crystal, symmetry, theory, formation energy [eV per atom]
cubic NiBe₄Al, No. 216, r²SCAN, -0.31
triclinic PbInF₇, No. 2, r2SCAN+rVV10, -2.41
orthorhombic Hg₂TiO₄, No. 70, r2SCAN+rVV10, -1.63
trigonal ordered K₀.₅Li₀.₅NbO₂, No. 164, r²SCAN, -2.46